1. rutile titania (P42/mnm, tetragonal), Ga_Ti-Ga_Ti associate, charge -1, spin 1/2, about C2 symmetry, nucleus: Ti with 6 O at 1.92 to 2.01 Å, 4.53 Å from the atom with the most spin, mean of 2 alike: r2SCAN on HSE06 geometries (remark: this charge is never the stable one) ⁴⁷Ti quadrupolar coupling constant -19.9 MHz, net unpaired spin inside the atomic Voronoi polyhedron 0.000 electrons